Calculated properties

| Compound | Space group | Case | Method | Magnetic moment [μB per atom] |
|---|---|---|---|---|
| Ni | Fm-3m | (001) surface, 12.1 Å film | DFT-PBE | 0.65 |
| MnFeNi2 | Pmmm, orthorhombic | (1 1 0) surface plane, 8.3 Å thick | DFT-PBE | 1.97 |
| spinel-type Fe2AlO4 | - | - | DFT (LDA) | 1.29 |
| Mn2FeCo2Ni7 | Pm, monoclinic | - | DFT-r2SCAN | 1.54 |